Simulation summary

La2CdGe in No. 38 was studied in RPBE, where its density of states within about 0.2 eV of the Fermi level equals 1.183 states/eV per atom and its mean Fermi velocity equals 1.904 10⁵ m/s.
CoMn in No. 59 was studied in optB88-vdW, where its density of states within about 0.2 eV of the Fermi level equals 1.567 states/eV per atom.
Pt3Ag in No. 65 was studied in r2SCAN meta-GGA, where its density of states within about 0.2 eV of the Fermi level equals 0.792 states/eV per atom.
Ta2W3 in No. 69 was studied in rev-vdW-DF2, where its density of states within about 0.2 eV of the Fermi level equals 0.556 states/eV per atom.
SrNaIn2 in No. 225 (-1.6% uniaxial strain along [110]) was studied in WC, where its density of states within about 0.2 eV of the Fermi level equals 0.521 states/eV per atom and its mean Fermi velocity equals 7.885 10⁵ m/s.
HfWN2 in No. 187 was studied in DFT (PBEsol), where its density of states within about 0.2 eV of the Fermi level equals 0.182 states/eV per atom and its mean Fermi velocity equals 2.780 10⁵ m/s.
Within DFT-LDA, NiAl2 in No. 164 is found to have a density of states within about 0.2 eV of the Fermi level of 0.419 states/eV per atom.
FeCoPtNi5 in No. 123 was studied in DFT (PBE), where its density of states within about 0.2 eV of the Fermi level equals 1.182 states/eV per atom, its spin polarisation near the Fermi level equals -68.15 % and its largest spin moment on one atom equals 2.878 μB.
hcp Cd in P63/mmc was studied in PBE+D3(BJ), where its density of states within about 0.2 eV of the Fermi level equals 0.225 states/eV per atom.
Within r2SCAN meta-GGA, MoIrGe2 in No. 4 (-1.6% biaxial strain in the (001) plane) is found to have a density of states within about 0.2 eV of the Fermi level of 0.568 states/eV per atom.
Ni2In-type dicobalt germanide (at 10 GPa) was studied in DFT-LDA, where its density of states within about 0.2 eV of the Fermi level equals 1.018 states/eV per atom.
CuInO2 in R3m (at 1.5 GPa) was studied in DFT (PBE), where its density of states within about 0.2 eV of the Fermi level equals 0.394 states/eV per atom and its mean Fermi velocity equals 1.875 10⁵ m/s.
Within DFT (PBE), ordered CoNiGe0.5Si1.5 in No. 6 (+3% biaxial strain in the (001) plane, other dimensions held) is found to have a density of states within about 0.2 eV of the Fermi level of 0.406 states/eV per atom, an energy relative to the unstrained cell of 25.67 meV/atom and a mean in-plane stress, positive in tension of 10.35 GPa.
Li2AuGa in No. 216 was studied in SCAN, where its density of states within about 0.2 eV of the Fermi level equals 0.276 states/eV per atom and its mean Fermi velocity equals 11.00 10⁵ m/s.
PbZnS2 in No. 187 was studied in DFT (PBEsol), where its density of states within about 0.2 eV of the Fermi level equals 0.127 states/eV per atom.
AgCu in No. 156 (-2.25% biaxial strain in the (11-20) plane, other dimensions held) was studied in r2SCAN meta-GGA, where its density of states within about 0.2 eV of the Fermi level equals 0.266 states/eV per atom, its mean Fermi velocity equals 11.88 10⁵ m/s and its mean in-plane stress, positive in tension equals -6.895 GPa.
PtNi3Si4 in No. 6 (-1.5% biaxial strain in the (001) plane, other dimensions held) was studied in revPBE, where its density of states within about 0.2 eV of the Fermi level equals 0.293 states/eV per atom, its energy relative to the unstrained cell equals 7.693 meV/atom and its mean in-plane stress, positive in tension equals -6.507 GPa.
TaMnPb2Si2 in No. 12 was studied in DFT (PBE), where its density of states within about 0.2 eV of the Fermi level equals 0.583 states/eV per atom, its spin polarisation near the Fermi level equals -26.69 % and its largest spin moment on one atom equals 3.478 μB.
Within vdW-DF2, Ag2NiGeO4 in No. 25 (-1% biaxial strain in the (001) plane) is found to have a density of states within about 0.2 eV of the Fermi level of 0.242 states/eV per atom, a spin polarisation near the Fermi level of 53.61 % and a largest spin moment on one atom of 0.784 μB.
Within r2SCAN meta-GGA, InGaNSb in No. 26 (-2% uniaxial strain along [001]) is found to have a density of states within about 0.2 eV of the Fermi level of 0.097 states/eV per atom, an energy relative to the unstrained cell of 3.386 meV/atom and a uniaxial stress, positive in tension of -2.484 GPa.
Within PW91, a sheet of TaS2 (+0.8% biaxial strain in its plane) is found to have a density of states within about 0.2 eV of the Fermi level of 0.751 states/eV per atom.
Within rSCAN, ordered Cr2Ga0.5Al0.5C in No. 187 (-1% biaxial strain in the (0001) plane) is found to have a density of states within about 0.2 eV of the Fermi level of 0.741 states/eV per atom.
CoBiTe in No. 10 (-1.2% uniaxial strain along [100]) was studied in DFT-LDA, where its density of states within about 0.2 eV of the Fermi level equals 0.553 states/eV per atom.
GaBBi2 in No. 156 was studied in PBEsol+D3(BJ), where its density of states within about 0.2 eV of the Fermi level equals 0.230 states/eV per atom and its mean Fermi velocity equals 4.265 10⁵ m/s.